Simulation summary

crystal	system	theory	remark	result
clean (0001) surface of ruthenium	reaction Hf(NMe2)4 → Hf(NMe2)3* + NMe2* (Hf(NMe2)4 = tetrakis(dimethylamido)hafnium) at a full inhibitor layer of diethyl disulfide (bound by Et2S2 → 2 C2H5S*; 2.5 per nm²), less one molecule per cell,, in-plane cell area 1.57 nm²	r2SCAN+rVV10	not checked against measurements	transition-state energy (relative to the separated reactants) -0.91 eV; activation barrier (from the adsorbed state) 0.52 eV; shift of the transition-state energy by the inhibitor (inhibited less uninhibited surface, each at its best site) 2.29 eV; reaction energy (from the separated reactants to the adsorbed products) -1.26 eV
clean (110) surface of tungsten	reaction [C4H9S]* + SiH3(NiPr2) → NiPr2* + [C4H9S]SiH3 (SiH3(NiPr2) = (diisopropylamino)silane) at a full inhibitor layer of butanethiol (bound by BuSH → C4H9S* + ½ H2; 6.1 per nm²), in-plane cell area 1.48 nm²	rev-vdW-DF2//r2SCAN+rVV10	not checked against measurements; from a constrained structure, not a true saddle	transition-state energy (relative to the separated reactants) 7.58 eV; activation barrier (from the adsorbed state) 7.93 eV
bare TiN(100)	reaction MoCl5 → MoCl4* + Cl* at a full inhibitor layer of iodoethane (bound by EtI → C2H5* + I*; 1.7 per nm²), 1.78 nm² cell, gas at 10 Pa	transition-state theory on optB88-vdW//r2SCAN+rVV10	not checked against measurements; its electronic state is in doubt; the inhibitors move aside, over an unknown barrier; the product can fall back, so it assumes a further step that takes 1 s; with estimated vibrations	log10 of the net rate per site in s⁻¹, ignoring competing reactions (250 °C) -1.6; log10 of the net rate per site in s⁻¹, ignoring competing reactions (400 °C) -1.1; log10 of the net rate per site in s⁻¹, ignoring competing reactions (550 °C) -0.8
methylated amorphous SiO2 (a model of SiOCH), with 2.8 Si-CH3 and 1.4 OH per nm², carrying the product of O-H* + CoCp2 → O-Co(C5H5)* + CpH	H2 adsorbed, 1.45 nm² slab cell, gas phase at 10 Pa	transition-state theory on ωB97M-V//r2SCAN+rVV10	not checked against measurements; one patch of a glass that a learned potential made; the precursor's own reaction is doubtful; the slab may have a lower form	log10 of the equilibrium fractional coverage by the intact molecule, ignoring reactions (250 °C) -13.7
surface-hydroxylated (-111)-oriented monoclinic HfO2 carrying 2.3 terminally bound and 2.3 bridged OH per nm²	reaction [C6H6N]* + Ru(EtCp)2 → EtCp* + [C6H6N]Ru(EtCp) (Ru(EtCp)2 = bis(ethylcyclopentadienyl)ruthenium) at a full inhibitor layer of aniline (bound by aniline + OH* → C6H6N* + H2O; 4.6 per nm²), less one molecule per cell,, 1.31 nm² slab cell, gas phase at 10 Pa	transition-state theory on r2SCAN+rVV10	not checked against measurements; from a constrained structure, not a true saddle; the final products' energy is unknown; with estimated vibrations	log10 of the net rate per site in s⁻¹, ignoring competing reactions (150 °C) -67.9; log10 of the net rate per site in s⁻¹, ignoring competing reactions (250 °C) -55.2; log10 of the net rate per site in s⁻¹, ignoring competing reactions (350 °C) -46.5
amorphous Al2O3 with 7.2 OH per nm²	reaction C6H12BO3* + H* → C6H13BO3 at a full inhibitor layer of pinacolborane (bound by HBpin + H* → BC6H12O2* + H2; 2.7 per nm²), 1.11 nm² cell	transition-state theory on r2SCAN+rVV10	this method missed its lab check on layers' densities and losses; one patch of a glass that a learned potential made; the slab has a lower form	log10 of the rate constant of desorption of the gaseous product in s⁻¹ (250 °C) 10.3
amorphous WO3, OH coverage 4.1 nm⁻² (native WOx model)	reaction O-H* + MoO2Cl2 → O-MoO2Cl* + HCl at a full inhibitor layer of butylphosphonic acid (bound by BuPO3H2 + OH* → PC4H10O3* + H2O; 1.4 per nm²), in-plane cell area 1.46 nm²	r2SCAN+rVV10	not checked against measurements; an unconfirmed saddle; one patch of a glass that a learned potential made	transition-state energy (relative to the separated reactants) -0.36 eV; activation barrier (from the adsorbed state) 0.47 eV; shift of the transition-state energy by the inhibitor (inhibited less uninhibited surface, each at its best site) -0.06 eV
amorphous MoO3 with 4.1 OH per nm² (a model of molybdenum's native oxide)	H2O adsorbed on a full inhibitor layer of butylphosphonic acid (bound by BuPO3H2 + OH* → PC4H10O3* + H2O; 3.4 per nm²), 1.46 nm² cell	HSE06-D3(BJ)//r2SCAN+rVV10	r2SCAN+rVV10 missed its lab check on layers' densities and losses; one patch of a glass that a learned potential made	molecular adsorption energy (negative if bound) -0.42 eV
dimerized Si(100)-(2×1) slab bearing one NH2 per dimer along one side of the row and one H per dimer along the other	reaction [C4H9S]* + HfCl4 → Cl* + [C4H9S]HfCl3 at a full inhibitor layer of butanethiol (bound by BuSH + NH2* → C4H9S* + NH3; 3.4 per nm²), less one molecule per cell,, 1.18 nm² slab cell, gas phase at 10 Pa	transition-state theory on optB88-vdW//r2SCAN+rVV10	not checked against measurements; an unconfirmed saddle; with estimated vibrations	Arrhenius activation energy of the reaction from the adsorbed state (250 °C) 1.31 eV; log10 of the rate constant of the reaction from the adsorbed state in s⁻¹ (250 °C) 0.5; log10 of the reverse rate constant in s⁻¹ (250 °C) 7.5; log10 of the reaction probability per collision (250 °C) -5.2
bare Cu(111)	reaction [C2H2N3]* + Ru(tmm)(CO)3 → [C2H2N3]Ru(tmm)(CO)2* + CO (Ru(tmm)(CO)3 = tricarbonyl(trimethylenemethane)ruthenium) at a full inhibitor layer of 1,2,4-triazole (bound by triazole → C2H2N3* + ½ H2; 5.4 per nm²), less one molecule per cell,, 1.48 nm² cell	r2SCAN+rVV10	not checked against measurements; a spectator ligand has slipped on or left its metal; an unconfirmed saddle; its electronic state is in doubt; the top may be a constrained point on the way into the layer	transition-state energy (relative to the separated reactants) 1.00 eV; activation barrier (from the adsorbed state) 1.61 eV
bare TiSi2(001) in the C54 phase	reaction [C5H4N]* + HfCl4 → Cl* + [C5H4N]HfCl3* at a full inhibitor layer of pyridine (bound by pyridine → C5H4N* + H*; 3.8 per nm²), less one molecule per cell,, 1.57 nm² slab cell, gas phase at 10 Pa	transition-state theory on rev-vdW-DF2//r2SCAN+rVV10	not checked against measurements; a lower path may exist; from a constrained structure, not a true saddle; the product can fall back, so it assumes a further step that takes 1 s; the slab has a lower form; the top may be a constrained point on the way into the layer; with estimated vibrations	log10 of the net rate per site in s⁻¹, ignoring competing reactions (150 °C) -22.8; log10 of the net rate per site in s⁻¹, ignoring competing reactions (250 °C) -18.4; log10 of the net rate per site in s⁻¹, ignoring competing reactions (350 °C) -15.6
amorphous Si3N4 with 4.3 NH2 and 4.3 NH per nm²	reaction C2H2N3* + H2O → triazole + OH* at a full inhibitor layer of 1,2,4-triazole (bound by triazole + NH2* → C2H2N3* + NH3; 3.4 per nm²), 1.16 nm² cell	ωB97M-V//r2SCAN+rVV10	r2SCAN+rVV10 missed its lab check on layers' densities and losses; a higher saddle may lie on the way; a lower path may exist; its edge-sharing tetrahedra may be unusually reactive; one patch of a glass that a learned potential made; the slab has a lower form	activation barrier (from the adsorbed state) 2.46 eV; transition-state energy (relative to the separated reactants) 1.67 eV
clean (110) surface of molybdenum	reaction MoO2Cl2 → MoO2Cl* + Cl* at a full inhibitor layer of tris(dimethylamino)(methyl)silane (bound by SiMe(NMe2)3 → SiC5H15N2* + C2H6N*; 1.3 per nm²), less one molecule per cell,, in-plane cell area 1.54 nm²	r2SCAN+rVV10	not checked against measurements	reaction energy (from the separated reactants to the adsorbed products) -5.43 eV
clean distorted cubic-phase TaN(100)	pentakis(dimethylamido)tantalum adsorbed on a full inhibitor layer of aniline (bound by aniline → C6H6N* + ½ H2; 3.9 per nm²), less one molecule per cell,, in-plane cell area 1.54 nm²	transition-state theory on r2SCAN+rVV10	not checked against measurements; its electronic state is in doubt; the ideal slab's distortion is peculiar to this cell; with estimated vibrations	Arrhenius activation energy of molecular desorption (250 °C) 0.99 eV; log10 of the prefactor of molecular desorption in s⁻¹ (250 °C) 19.6; log10 of the rate constant of molecular desorption in s⁻¹ (150 °C) 7.9; log10 of the rate constant of molecular desorption in s⁻¹ (250 °C) 10.1; log10 of the rate constant of molecular desorption in s⁻¹ (350 °C) 11.6